First-principles data

According to DFT-r2SCAN, InP in F-43m (in uniaxial strain normal to (111), lateral lattice held) has an initial uniaxial-strain modulus of 129 GPa.